With SCAN+rVV10, we obtain for MgSc4C2S in P-6m2, no. 187 a density of states within about 0.2 eV of the Fermi level of 0.480 states/eV per atom. With PBEsol, we obtain for the (110) facet of HgSnBi2 in Fm-3m, no. 225 (5.4 Å film) (remark: doubtful) a work function of 4.08 eV. Calculations on CdNbVO6 in Amm2, no. 38 with r2SCAN (remark: doubtful: the cell and its end members may not have kept one structure) yield an energy of mixing from CdV2O6 and CdNb2O6 in the Amm2 structure of 3.095 meV/atom. With r2SCAN+rVV10, we obtain for the (110) facet of L21 ScNi2Ga (8.4 Å film) a surface energy of 1.71 J/m2. With r2SCAN, we obtain for the (001) facet of WMo2O6 in P42/mnm, no. 136 (4.0 Å film) a density of states within about 0.2 eV of the Fermi level of 0.194 states/eV per atom. Calculations on AsSeCl in P21/m, no. 11 with evGW0@r2SCAN yield a calculated band gap of 1.72 eV. With rVV10, we obtain for a two-dimensional structure of BiSbSeTe2 in R-3m, no. 166 (3 layers) a cleavage energy of 0.43 J/m2. Calculations on a zinc atom occupying an aluminum lattice site (ZnAl) (site 2 of 2) in ScAl2B3N6 in Cm, no. 8 (1 in 6) with GAM yield a net spin moment of the cell of 0.999 μB and a largest spin moment on one atom of 0.188 μB. Calculations on the (11-20) facet of Sr2PdGa3 in P-6m2, no. 187 (4.3 Å film) with r2SCAN yield a work function of 3.20 eV. With PBEsol, we obtain for the (11-20) facet of BaYPt2P2 in P-3m1, no. 164 (4.1 Å film) (remark: doubtful) a density of states within about 0.2 eV of the Fermi level of 0.339 states/eV per atom. Calculations on Sc4Ru2PdGa in R-3m, no. 166 with PBEsol yield a density of states within about 0.4 eV of the Fermi level of 0.512 states/eV per atom. Calculations on a hafnium atom occupying a zirconium lattice site (HfZr) (14-fold site) in Zr3Sb4 in I4/mmm, no. 139 (1 in 15) with mBEEF (remark: doubtful: it includes the strain energy of another functional's geometry) yield a substitution energy of 0.61 eV.